Simulation summary

With ωB97M-V/SMD//B3LYP-D4, we obtain for the oxidation of the Si–Ge bond in the SiGe cluster model SiH<sub>2</sub>(OH)-GeH<sub>3</sub> by H<sub>2</sub>O<sub>2</sub> in aqueous solution (3 additional explicit water molecules, 1 M etchant, stepwise oxidation) (remark: this method missed its lab check; in ωB97M-V/SMD it lies below a neighboring minimum, so is no barrier from that side) a Gibbs energy of the first transition state relative to the separated reactants (Si-O forms and 2 H transfers, 25 °C) of 76.6 kJ/mol and a Gibbs energy of the second transition state relative to the separated reactants (2 H transfers, 25 °C) of 75.8 kJ/mol. With r2SCAN-D4/SMD//B3LYP-D4, we obtain for H<sub>2</sub>SO<sub>4</sub>-assisted hydrolysis of the Si–N bond in the silicon nitride cluster model Si(NHSiH<sub>3</sub>)<sub>2</sub>F-NHSiH<sub>3</sub> in aqueous solution (3 additional explicit water molecules, 1 M preassociated etchant, associative pathway) (remark: this method missed its lab check; no saddle was found, so a constrained structure stands in for it) a Gibbs energy of the first transition state relative to the separated reactants (Si-O forms, 25 °C) of 43.4 kJ/mol. Calculations on the aqueous cleavage of the Ge-O bond of Ge(OH)3-OSiH3 (a cluster model of SiGe's oxide) by acetic acid (3 additional explicit water molecules, 1 M etchant, associative mechanism) with ωB97M-V/C-PCM//B3LYP-D4 (remark: this method missed its lab check; in ωB97M-V/SMD it lies below a neighboring minimum, so is no barrier from that side) yield a Gibbs energy of the first transition state relative to the separated reactants (Ge-O forms and H transfer, 25 °C) of 37.9 kJ/mol. Calculations on the aqueous cleavage of the Si-Si bond of SiF3-SiH3 (a cluster model of silicon) by F⁻ (3 further explicit waters, etchant at 1 mol/L, associative path) with PBE0-D3(BJ)/SMD//B3LYP-D4 (remark: this method missed its lab check; no saddle was found, so a constrained structure stands in for it; in ωB97M-V/SMD it lies below a neighboring minimum, so is no barrier from that side) yield a Gibbs energy of the first transition state relative to the separated reactants (Si-F forms, 25 °C) of 35.0 kJ/mol.